1. U3B2N3 (space group Cmmm), anion: N: r²SCAN energy of hydrolysis to NH3 -2.59 eV per H₂O
2. LiMgAuSn (space group F-43m), without spin polarization: r²SCAN bulk modulus 71 GPa
3. Cr3O4 (space group Immm): r²SCAN+U density 5.04 g/cm³, energy above competing phases 255 meV/atom, states at Fermi level 0.44 per eV per atom
4. TbMg8 (space group P-3m1), without spin polarization: GGA-PBE shear modulus 11 GPa, Young's modulus 29 GPa